First-principles data

When stannite Cu2ZnSiTe4 (I-42m) (-1.5% uniaxial strain along [110]) is calculated with DFT (PBEsol), the total energy per atom referenced to zero strain is 1.327 meV per atom and the applied uniaxial stress (σ > 0 for tension) is -1.097 GPa.
When CsZn2BO3Cl2 (R32) (-1% isotropic strain within the (0001) plane) is calculated with SevenNet-0 (machine-learned potential), the total energy per atom referenced to zero strain is 1.238 meV per atom and the ⟨σ_∥⟩ (tension positive) is -0.823 GPa.
When Li7TaO6 (R3) (uniaxially strained by -1.2% along [0001]) is calculated with DFT (PBEsol), the total energy per atom referenced to zero strain is 0.605 meV per atom and the applied uniaxial stress (σ > 0 for tension) is -1.762 GPa.
We ran PET-MAD-S 1.6 (machine-learned potential) on InCdGaF6 (P312) (+3.6% isotropic strain within the (0001) plane) and found that its total energy per atom referenced to zero strain is 11.73 meV per atom and its ⟨σ_∥⟩ (tension positive) is 3.070 GPa.
We ran DFT (PBEsol) on Ag3AuTeSe (R3) (-1.6% isotropic strain within the (0001) plane) and found that its total energy per atom referenced to zero strain is 3.528 meV per atom and its ⟨σ_∥⟩ (tension positive) is -1.566 GPa.
When ordered Ge0.375Si0.625 (P-4m2) (+1.2% isotropic strain within the (110) plane) is calculated with DFT (PBEsol), the total energy per atom referenced to zero strain is 2.849 meV per atom and the ⟨σ_∥⟩ (tension positive) is 1.793 GPa.
When trigonal BaSi2 (uniaxially strained by -2.4% along [11-20]) is calculated with MACE-MPA-0 (machine-learned potential), the total energy per atom referenced to zero strain is 2.560 meV per atom and the applied uniaxial stress (σ > 0 for tension) is -1.388 GPa.
We ran DFT (PBEsol) on ZrAl3-type Pd3In (-2% isotropic strain within the (100) plane) and found that its total energy per atom referenced to zero strain is 8.518 meV per atom and its ⟨σ_∥⟩ (tension positive) is -4.606 GPa.
We ran r2SCAN meta-GGA on Sr2TaNbF14 (Pm) (+1.5% biaxial strain in the (001) plane, other dimensions held) and found that its total energy per atom referenced to zero strain is 2.314 meV per atom and its ⟨σ_∥⟩ (tension positive) is 1.793 GPa.
When ordered MgSe0.5Te0.5 (R-3m) ([1-100] axis strained by +1%, remaining dimensions unchanged) is calculated with PET-OMat-S (machine-learned potential), the total energy per atom referenced to zero strain is 0.709 meV per atom and the applied uniaxial stress (σ > 0 for tension) is 0.957 GPa.
When Cu2SnSiO6 (Pmm2) (+1.5% shear strain between [100] and [010]) is calculated with PET-OMat-S (machine-learned potential) (remark: not the ground state), the total energy per atom referenced to zero strain is 0.209 meV per atom and the shear stress is 0.316 GPa.
We ran r²SCAN+D3(BJ)-ATM on AgNCO (P21/m) (-4.5% uniaxial strain along [100]) and found that its total energy per atom referenced to zero strain is 2.750 meV per atom and its applied uniaxial stress (σ > 0 for tension) is -1.500 GPa.
We ran Vashishta (force field) on cubic InP (F-43m) (+3.6% shear, axes [001] and [110]) and found that its total energy per atom referenced to zero strain is 3.779 meV per atom and its shear stress is 1.328 GPa.
When Ca2Mg3Pd2 (C2/m) (+1% isotropic strain within the (001) plane) is calculated with PET-OMat-S (machine-learned potential), the total energy per atom referenced to zero strain is 0.915 meV per atom and the ⟨σ_∥⟩ (tension positive) is 0.611 GPa.
When Co3PtN (Pm-3m) (+2% isotropic strain within the (001) plane) is calculated with SevenNet-0 (machine-learned potential), the total energy per atom referenced to zero strain is 9.456 meV per atom and the ⟨σ_∥⟩ (tension positive) is 6.811 GPa.
When MgHg3SSe2Te (Cm) (-2.4% isotropic strain within the (100) plane) is calculated with DFT (PBEsol), the total energy per atom referenced to zero strain is 7.961 meV per atom and the ⟨σ_∥⟩ (tension positive) is -1.854 GPa.